DFT results

LAK on r2SCAN geometries predicts that an O atom (bonded to 2 In, 1 Ga and 1 Zn; 2.86 Å from the defect) at an O vacancy holding one H (charge +1; as H on metal; the missing O was bonded to 2 In and 2 Zn; nearest metals Zn at 1.7 Å, In at 2.3 Å, Zn at 2.4 Å, In at 2.8 Å and Zn at 4.3 Å) in amorphous InGaZnO4 of low density (5.24 g/cm³) (remark: such values missed their lab check; a learned potential made the glass; includes a lasting rearrangement of the glass) has a ¹⁷O C_Q of 2.44 MHz.